Calculated properties

formula; symmetry; system; theory; remark; result
CaCd₂As₂; P3̄m1, no. 164; -; DFT-r2SCAN; -; hole mass (harmonic mean over directions) 0.140 m_e
SrAl2ZrO6; Imm2; -0.8% biaxial strain in the (001) plane; DFT-PBE; doubtful; hole mass (harmonic mean over directions) 1.293 m_e
SrAl₂TiO₆; R32, no. 155; -; AM05; -; hole mass (harmonic mean over directions) 1.292 m_e
BaSrHf₂O₆; P4/mmm, no. 123; -1% uniaxial strain along [001]; AM05; doubtful; hole mass (harmonic mean over directions) 1.201 m_e
SiO2; P6322; +1.5% biaxial strain in the (11-20) plane; DFT-PBE; doubtful; hole mass (harmonic mean over directions) 1.731 m_e
GaY2BN4; Cm; -; DFT (LDA); doubtful; hole mass (harmonic mean over directions) 1.372 m_e
PbHgTe2; P3m1; -; PBE+D3; doubtful: the gap is so narrow that the bands may be inverted; hole mass (harmonic mean over directions) 0.382 m_e
Zn₄Se₂STe; Pm, no. 6; -0.75% biaxial strain in the (010) plane; DFT-PBEsol; -; "hole mass (harmonic mean over directions) 0.239 m_e; energy relative to the unstrained cell 1.196 meV/atom; mean in-plane stress, positive in tension -0.905 GPa"
HfPtS₂Se₂; -; 2D slab, +0.8% biaxial strain in its plane; DFT-r2SCAN; -; "hole mass (harmonic mean over directions) 0.377 m_e; energy relative to the unstrained cell 1.144 meV/atom; mean in-plane stress, positive in tension 0.673 N/m"
ordered Hf₀.₇₅Zr₀.₂₅O₂; P1, no. 1; +1.5% shear strain between [010] and [001]; DFT-r2SCAN; doubtful; hole mass (harmonic mean over directions) 2.537 m_e
Cu₂InScO₄; P2/m, no. 10; on the lattice of Cu2InAlO4; revTPSS; doubtful; hole mass (harmonic mean over directions) 4.292 m_e
SbTiNbO₆; P1̄, no. 2; -0.5% biaxial strain in the (001) plane; DFT-r2SCAN; -; "hole mass (harmonic mean over directions) 1.113 m_e; energy relative to the unstrained cell 0.576 meV/atom; mean in-plane stress, positive in tension -1.175 GPa"
ordered Mg₀.₃₇₅Cd₀.₆₂₅O; Pm, no. 6; -; DFT-PBEsol; doubtful; hole mass (harmonic mean over directions) 0.483 m_e
Y₃CdAlS₇; P6₃, no. 173; +1.5% biaxial strain in the (0001) plane; DFT-PBEsol; doubtful; hole mass (harmonic mean over directions) 0.998 m_e
Mg3Zn5O8; Cm; -0.5% uniaxial strain along [100]; DFT-PBEsol; -; "hole mass (harmonic mean over directions) 0.704 m_e; energy relative to the unstrained cell 0.132 meV/atom; uniaxial stress, positive in tension -0.586 GPa"
InGa₂Al₂As₅; Cm, no. 8; -; DFT-r2SCAN; -; hole mass (harmonic mean over directions) 0.154 m_e
MgHgZn2Te4; P-4m2; -2.25% uniaxial strain along [100]; PBE+D3; -; "hole mass (harmonic mean over directions) 0.189 m_e; energy relative to the unstrained cell 2.362 meV/atom; uniaxial stress, positive in tension -1.056 GPa"
Sc2Ge2Te5; P-3m1; +1% uniaxial strain along [11-20]; rev-vdW-DF2; -; "hole mass (harmonic mean over directions) 0.774 m_e; energy relative to the unstrained cell 0.550 meV/atom; uniaxial stress, positive in tension 0.649 GPa"
alpha-gallium sesquioxide; R3̄c, no. 167; +1% uniaxial strain along [0001]; GLLB-SC; -; hole mass (harmonic mean over directions) 1.534 m_e
Sn₂OF₂; C2/m, no. 12; -2.25% uniaxial strain along [001]; DFT (LDA); doubtful; hole mass (harmonic mean over directions) 0.819 m_e
KLaTi2O6; P4/mmm; +1.2% shear strain between [100] and [001]; DFT-PBEsol; doubtful; hole mass (harmonic mean over directions) 1.185 m_e
cubic lanthanum aluminium oxide; -; +0.5% biaxial strain in the (001) plane; LAK; doubtful; hole mass (harmonic mean over directions) 0.940 m_e
Zn2HfSnO6; R3; +3% shear strain between [0001] and [11-20]; DFT-r2SCAN; -; hole mass (harmonic mean over directions) 2.211 m_e
ordered Mg₀.₅Zn₀.₅O; C2/m, no. 12; -; DFT-r2SCAN; doubtful; hole mass (harmonic mean over directions) 0.972 m_e